In the lab, TmTe (Fm-3m) shows a zone-centre LO phonon of 146 cm⁻¹ (IR reflectivity). At the PBEsol level, rock-salt TmTe (4f electrons treated as valence) (remark: the same as its TO mode, since it is a metal in this method) shows a longitudinal-optical (LO) phonon frequency at the Brillouin zone center of 133 cm-1. At the PBE+D3 level, tetragonal WSrO$_4$ (remark: the highest of several in any direction) shows a longitudinal-optical (LO) phonon frequency at the Brillouin zone center of 880 cm-1. At the HSE06 level, Cs2AgBiBr6 (Fm-3m) (remark: the highest of several) shows a longitudinal-optical (LO) phonon frequency at the Brillouin zone center of 170 cm-1. At the r²SCANh level, brucite MgO$_2$H$_2$ (P$\bar{3}$m1) (remark: the highest of several in any direction) shows a longitudinal-optical (LO) phonon frequency at the Brillouin zone center of 3908 cm-1. At the PBE level, K4Nb6O17 (Pna21) (remark: the highest of several in any direction) shows a longitudinal-optical (LO) phonon frequency at the Brillouin zone center of 900 cm-1. According to LDA, KNb3O8 (Cmcm) (remark: the highest of several in any direction) has a longitudinal-optical (LO) phonon frequency at the Brillouin zone center of 1000 cm-1. At the revPBE+D3 level, K3YF6 (P21/c) (remark: the highest of several in any direction) shows a longitudinal-optical (LO) phonon frequency at the Brillouin zone center of 445 cm-1. According to HSE06+D3, InTe (Fm-3m) (remark: the same as its TO mode, since it is a metal in this method) has a longitudinal-optical (LO) phonon frequency at the Brillouin zone center of 96.5 cm-1. According to r²SCAN+D3, KTaO3 (Pm-3m) (remark: the highest of several) has a longitudinal-optical (LO) phonon frequency at the Brillouin zone center of 808 cm-1. At the PBE0 level, rutile MgF2 (P42/mnm) (remark: the highest of several in any direction) shows a longitudinal-optical (LO) phonon frequency at the Brillouin zone center of 617 cm-1. At the B3LYP level, orthorhombic Cs$_2$SO$_4$ (remark: the highest of several in any direction) shows a longitudinal-optical (LO) phonon frequency at the Brillouin zone center of 1143 cm-1. According to r²SCANh, RbClO$_3$ (R3m) (remark: the highest of several in any direction) has a longitudinal-optical (LO) phonon frequency at the Brillouin zone center of 1053 cm-1. According to revPBE+D3, zero-dimensional perovskite PbCs$_4$Br$_6$ (remark: the highest of several in any direction) has a longitudinal-optical (LO) phonon frequency at the Brillouin zone center of 124 cm-1. According to HSEsol, cubic Co$_3$O$_4$ (remark: the highest of several) has a longitudinal-optical (LO) phonon frequency at the Brillouin zone center of 761 cm-1. Experiment gives GaN (P63mc) a zone-centre LO phonon of 741 cm⁻¹ (E1, Raman). At the r²SCAN+D3 level, wurtzite GaN (remark: the highest of several in any direction) shows a longitudinal-optical (LO) phonon frequency at the Brillouin zone center of 746 cm-1. At the LDA level, K$_2$SO$_4$ (Pnma) (remark: the highest of several in any direction) shows a longitudinal-optical (LO) phonon frequency at the Brillouin zone center of 1193 cm-1. In the lab, ZnO (P63mc) shows a zone-centre LO phonon of 591 cm⁻¹ (wurtzite, E1, bulk, Raman spectroscopy). At the PBE level, wurtzite ZnO (remark: the highest of several in any direction) shows a longitudinal-optical (LO) phonon frequency at the Brillouin zone center of 519 cm-1. At the revPBE+D3 level, CdSiP2 (I-42d) (remark: the highest of several in any direction) shows a longitudinal-optical (LO) phonon frequency at the Brillouin zone center of 522 cm-1. At the r²SCAN+D3 level, epsilon-FeSi (P213) (remark: the highest of several) shows a longitudinal-optical (LO) phonon frequency at the Brillouin zone center of 530 cm-1. According to PBE, chalcopyrite ZnGeP2 (I-42d) (remark: the highest of several in any direction) has a longitudinal-optical (LO) phonon frequency at the Brillouin zone center of 380 cm-1. At the r²SCAN0 level, cubic BaZrO3 (Pm-3m) (remark: the highest of several) shows a longitudinal-optical (LO) phonon frequency at the Brillouin zone center of 712 cm-1. At the revPBE level, Cs2HfF6 (P-3m1) (remark: the highest of several in any direction) shows a longitudinal-optical (LO) phonon frequency at the Brillouin zone center of 489 cm-1. According to revPBE+D3, elpasolite FeNaCs$_2$Cl$_6$ (remark: the highest of several) has a longitudinal-optical (LO) phonon frequency at the Brillouin zone center of 275 cm-1. At the HSEsol level, ZrRb$_2$F$_6$ (P$\bar{3}$m1) (remark: the highest of several in any direction) shows a longitudinal-optical (LO) phonon frequency at the Brillouin zone center of 594 cm-1.